Simulation summary

We ran PBEsol on a neutral Fe vacancy in NaFeAlH6 (P312) (72-atom cell, from the pure elements) and found that its defect formation energy is 3.29 eV. We ran r²SCAN on a neutral As vacancy (site 1 of 7) in Ga4Al4As7Sb (Cm) (32-atom cell, from the pure elements) (remark: doubtful) and found that its defect formation energy is 3.52 eV.